Simulation summary

Within r2SCAN+rVV10, Ge$_{8}$PbSn$_{3}$ in P3m1 (biaxially strained by -1.5% in the (11$\bar{2}$0) plane) is found to have a volume of 26 Å³/atom.

Al$_{2}$PSb in Pmc2$_{1}$ (under uniaxial strain of -1.2% in the [001] direction) was studied in PBEsol, where its energy relative to the unstrained cell equals 1.357 meV/atom and its uniaxial stress, positive in tension equals -1.481 GPa.

LaNiZn in P4/nmm was studied in HSE06, where its density of states within about 0.2 eV of the Fermi level equals 0.565 states/eV per atom.

Within PBEsol, B$_{2}$V in P6$_{3}$/mmc is found to have a density of states within about 0.4 eV of the Fermi level of 0.219 states/eV per atom.

Within r2SCAN, Au$_{6}$CdPd in I4/mmm (at 4 gigapascals) is found to have a lattice constant a of 4.048 Å, a lattice constant c of 16.56 Å, a density of 17.15 g/cm³, a mean distance to the nearest neighbour of 2.862 Å, a shortest distance from Cd to its first shell of neighbours of 2.862 Å and a longest distance from Cd to its first shell of neighbours of 2.875 Å.

Within r2SCAN0, Zn5Se3STe in Cm (-1% biaxial strain in the (001) plane) is found to have a calculated band gap of 2.9 eV.

Within HSE12s, F$_{3}$Ni in R$\bar{3}$c (constrained to the PdF$_{3}$ lattice) (remark: doubtful: it relaxed to a cell whose proportions differ from the given one's by over 8%) is found to have a density of states within about 0.2 eV of the Fermi level of 0.140 states/eV per atom, a spin polarisation near the Fermi level of 100 % and a largest spin moment on one atom of 1.473 μB.

Within HSE06, HfCuZn2 in F-43m is found to have a bulk modulus of 116 GPa.